According to scalar-relativistic PBE0, an isolated neutral Xe–Bi atom pair (lowest-energy electronic solution found, vs. two non-interacting atoms) (remark: not checked against measurements; lacks spin-orbit coupling, which matters here) has an E_int at R = 2 Å of 11.27 eV, an E_int at R = 2.2 Å of 5.874 eV, an E_int at R = 2.4 Å of 3.216 eV, an E_int at R = 2.6 Å of 1.969 eV, an E_int at R = 2.8 Å of 1.437 eV and an E_int at R = 3 Å of 0.814 eV.
According to scalar-relativistic CCSD(T), an isolated neutral N–Sn atom pair (lowest-energy electronic solution found, vs. two non-interacting atoms) (remark: not checked against measurements) has an E_int at R = 1 Å of 58.22 eV, an E_int at R = 1.1 Å of 35.82 eV, an E_int at R = 1.2 Å of 20.97 eV, an E_int at R = 1.3 Å of 11.26 eV, an E_int at R = 1.4 Å of 5.085 eV and an E_int at R = 1.5 Å of 1.299 eV.
According to scalar-relativistic r2SCAN, an isolated neutral Tc–Ir atom pair (lowest-energy electronic solution found, vs. two non-interacting atoms) (remark: not checked against measurements; r2SCAN's free Tc atom has a configuration that isn't the lowest in CCSD(T); lacks spin-orbit coupling, which matters here) has an E_int at R = 1.1 Å of 141.9 eV, an E_int at R = 1.2 Å of 84.58 eV, an E_int at R = 1.3 Å of 49.15 eV, an E_int at R = 1.4 Å of 27.39 eV, an E_int at R = 1.5 Å of 14.14 eV and an E_int at R = 1.6 Å of 6.183 eV.
At the scalar-relativistic ωB97M-V level, an isolated neutral Al–Fe atom pair (lowest-energy electronic solution found, vs. two non-interacting atoms) (remark: not checked against measurements) shows an E_int at R = 0.45 Å of 927.4 eV, an E_int at R = 0.5 Å of 683.8 eV, an E_int at R = 0.6 Å of 398.2 eV, an E_int at R = 0.7 Å of 246.6 eV, an E_int at R = 0.8 Å of 152.7 eV and an E_int at R = 0.9 Å of 92.57 eV.